Calculated properties

rhombohedral Zn₇S₂Te₅ (R3m, #160), neutral zinc monovacancy (site 6 of 7), 42-atom cell by PBEsol (remark: doubtful) -> net μ_spin per cell 0.418 μ_B, highest spin moment of any atom 0.064 μ_B
orthorhombic Al₃PAsSb (C222₁, #20) by r2SCAN -> computed direct gap E_g,dir 1.537 eV
Na2CdSTe (P3m1), (11-20) surface, 4.6 Å film by HSE06 -> average distance from each atom to its closest neighbor 2.611 Å, slab thickness between the outermost nuclei 3.333 Å, closest atom–atom distance 2.444 Å
cubic TiRuFeGe (110) (F4̄3m, #216), 8.3 Å film by r2SCAN (remark: doubtful: the cells may be in different spin or electronic states, so their differences needn't come from the stated change) -> workfunction 4.32 eV
VGaO2 (R-3m), (11-20) surface, 6.9 Å film by r2SCAN -> surface energy per unit area 1.26 J/m^2
orthorhombic YPt₂Si (100) (Pnma, #62), 10.9 Å film by r2SCAN -> workfunction 4.82 eV
trigonal Ta₃Nb₂CN₄ (P3m1, #156), neutral nitrogen monovacancy (site 4 of 4), 40-atom cell, from the pure elements by SevenNet-l3i5 (machine-learned potential) -> formation energy E_f 3.26 eV
orthorhombic In₄PAs₃ (100) (Pmn2₁, #31), 10.7 Å film by HSE06 -> average distance from each atom to its closest neighbor 2.593 Å, slab thickness between the outermost nuclei 9.160 Å, closest atom–atom distance 2.512 Å
tetragonal YNb₂Pd₉ (P4/mmm, #123), neutral antisite niobium on the palladium sublattice (site 3 of 4), 24-atom cell, from the pure elements by r2SCAN -> formation energy E_f -0.02 eV
tetragonal TaCo₄Al₃ (I4/mmm, #139), zinc incorporated on the aluminum sublattice (site 2 of 2), 1 in 12 by SevenNet-l3i5 (machine-learned potential) -> energy of substitution 1.05 eV
monoclinic Sc₂W₂C₃ (001) (C2/m, #12), 5.2 Å film by HSE12 (remark: doubtful: it includes the strain energy of another functional's geometry) -> surface energy per unit area 2.46 J/m^2
BaIn2Te4 (P4/nbm), (100) surface, 12.7 Å film by r2SCAN+D3(BJ)-ATM -> surface energy per unit area 0.30 J/m^2
monoclinic CoCu₅Al₄ (C2/m, #12) by r2SCAN -> formation energy from the elements -0.16 eV/atom
Ti6RhCu (I4/mmm), (100) surface, 8.5 Å film by PBEsol -> mean density of states in a window of roughly ±0.2 eV centred on E_F 1.368 states/eV per atom
MgCu2SiS2Se2 (Fmm2), Sb substituting for Si, 1 in 4 by r2SCAN+SOC -> computed largest E_g near the Fermi energy 0.928 eV, computed E_LUMO − E_HOMO 0.000 eV
trigonal Ti₆N (P3̄1m, #162), neutral titanium monovacancy, 28-atom cell, N-rich by r2SCAN -> formation energy E_f 2.53 eV